DFT results

Ru(0001), with a full layer of H in fcc hollows, N atom (in C7H20NSi, which has no bond to the surface; bonded to H, 2 C and Si) of reacted SiMe3(NEt2) (turned into C7H20NSi (with H from the slab, with no bond to the surface)), coverage 0.99 per nm² by r2SCAN ΔSCF on r2SCAN+rVV10 geometries (remark: its lab check passed, but had no case like this; other products may be lower; the hole is probably overscreened in this small cell; a charge-transfer final state, so the main line may lie higher) => nitrogen 1s electron binding energy below the Fermi level after calibration against a single experimental peak 401.76 eV
Ta vacancy in a stack of monoclinic HfO2(001) between TaC(001) electrodes, in the interfacial atomic layer of the electrode at interface 1, 5 C and 1 O nearest neighbours, areal density 7.5×10¹³ cm⁻² by hybrid DFT (HSE06) (remark: one site in one model; a hybrid's energy for a metal is a doubtful reference; not checked against measurements) => formation energy at the electrode's Fermi level (against bcc Ta) 4.22 eV
amorphous InGaZnO4 of low density (5.53 g/cm³), O atom (bonded to 1 Ga and 2 Zn; 3.69 Å from the defect) at interstitial H (charge -1; as a hydroxyl; nearest metals Zn at 2.5 Å, Zn at 2.5 Å, Zn at 2.7 Å, Zn at 3.2 Å and Zn at 3.6 Å) by DFT (r2SCAN) (remark: such values missed their lab check; a learned potential made the glass; it may ionize in a larger cell; metals trap two of the electrons, and in HSE06 such forms are almost never as stable as charge +1; includes a lasting rearrangement of the glass) => NQCC C_Q for ¹⁷O 4.93 MHz, EFG tensor asymmetry 0.58
amorphous Ga2O3, O atom (neighbours Ga at 1.86 Å (which has 4 O), Ga at 1.89 Å (3 O), Ga at 1.90 Å (5 O); 2.91 Å from the defect) at an O vacancy holding one H (charge 0; as H on metal; the missing O was bonded to 3 Ga; nearest metals Ga at 1.7 Å, Ga at 1.8 Å, Ga at 1.9 Å, Ga at 3.3 Å and Ga at 3.3 Å) by LAK on r2SCAN geometries (remark: a learned potential made the glass; this form is never the stable one in HSE06) => s-orbital spin population in the atom's PAW sphere 0.006 electrons, α minus β p-electron population in the atom's PAW sphere 0.045 electrons
cubic Cu in Fm-3m, No. 225, V_Cu–V_Cu divacancy by PBEsol + transition-state theory with r2SCAN vibrations (remark: the same calculation in r2SCAN missed its lab check on diffusion in compounds, but not in pure metals) => log₁₀ of the defect's own diffusivity (cm²/s, not multiplied by defect concentration) at 300 °C -7.1
a-SiCN:H with 39 at.% H (modeled as Si36N22C28H54), reaction Si-C + H2S → Si-SH + H-C of one molecule with one Si-C bond, one typical scissile bond of 1.85 Å, first coordination shell of the attacked Si: 1 H, 1 N, 2 C, of the leaving C: 1 H, 3 Si at 106°, 110° and 116° from the bond by rev-vdW-DF2 on r2SCAN+rVV10 geometries (remark: barely checked against measurements; the glass is a bond-switching model; probably about 0.2 eV too low, to judge by coupled cluster on molecules) => barrier height ΔE‡ relative to the infinitely separated molecule and glass 2.82 eV, E_act with respect to the molecule's most favorable state next to the bond 3.01 eV
low-cristobalite SiO2(101) (single-silanol coverage: 4.9 nm⁻²), band of the O-H stretch of OH bonded to Si (2 modes per cell) at the reacting site before the step O-H* + HfCp(NMe2)3 → O-Hf(C5H5)(NMe2)2* + HNMe2, 1.6 nm² surface cell by rev-vdW-DF2 (remark: not checked against measurements) => IR intensity per cell from the dynamic dipole normal to the surface 5.0 km/mol
beta-Si3N4, H-P pair (H_i–P_Si), charge +1, spin 1/2, about C1 symmetry, nucleus: Si with 4 N at 1.73 to 1.74 Å, 2.66 Å from the atom with the most spin by r2SCAN on HSE06 geometries (remark: this charge is never the stable one) => integrated spin magnetization in the atom's Voronoi volume -0.002 electrons